With transition-state theory on HSE06-D3(BJ)//r2SCAN+rVV10, we obtain for the reaction Si2H6(g) → Si2H5* + H* (dissociative adsorption) at the two atoms of one dimer (bare Ge and bare Ge) on otherwise H-terminated Si(001)-(2×1) (2.36 nm² cell) (remark: r2SCAN+rVV10 missed its lab check on barriers) a log10 of the rate constant of crossing the barrier in s⁻¹ (from the adsorbed state, 800 °C) of 10.1 and a log10 of the rate constant of crossing the barrier in s⁻¹ (from the adsorbed state, 1000 °C) of 10.4.
Calculations on the reaction Si2H6(g) → Si2H5* + H* (dissociative adsorption) at two bonded surface atoms (bare Si and bare Si) on H-terminated Si(110) except at the reaction site (1.25 nm² cell) with transition-state theory on HSE06-D3(BJ)//r2SCAN+rVV10 with a ωB97M-V cluster correction (remark: r2SCAN+rVV10 missed its lab check on barriers) yield a log10 of the rate constant of crossing the barrier in s⁻¹ (from the adsorbed state, 800 °C) of 10.3 and a log10 of the rate constant of crossing the barrier in s⁻¹ (from the adsorbed state, 1000 °C) of 10.6.
Calculations on the reaction O-H* + Si(nPr)Cl3 → O-Si(nPr)Cl2* + HCl (first ligand exchange) on amorphous SiO2 surface with an OH density of 4.1 nm⁻² (1.45 nm² cell) with transition-state theory on HSE06-D3(BJ)//r2SCAN+rVV10 (remark: r2SCAN+rVV10 missed its lab check on barriers; a higher saddle may lie on the way; one patch of a glass that a learned potential made) yield a log10 of the rate constant of crossing the barrier in s⁻¹ (from the adsorbed state, 300 °C) of -0.7 and a log10 of the rate constant of crossing the barrier in s⁻¹ (from the adsorbed state, 400 °C) of 1.1.